At the r2SCAN+rVV10 level, monoclinic Pr₂BC [C2/m, monoclinic] shows a Pr 5d projected DOS at the Fermi level (states/eV per Pr atom) of 0.81, a B 2p projected DOS at the Fermi level (states/eV per B atom) of 0.20 and a C 2p projected DOS at the Fermi level (states/eV per C atom) of 0.19. At the r2SCAN meta-GGA level, tetragonal intermetallic Y₄Sc₃ [I4/mmm, tetragonal] shows a calculated E_gap of 0.00 eV. According to r2SCAN meta-GGA, hexagonal ordered CaGa₀.₂Al₀.₈Si [P-6m2, hexagonal] has a small-sphere absorption in water over the 400–700 nm range of 13 μm²/μm³ and a small-sphere absorption in water over the 700–1350 nm range of 9.5 μm²/μm³. According to r2SCAN meta-GGA, La4NiGa [C2/c] has a heat of formation of -0.31 eV/atom.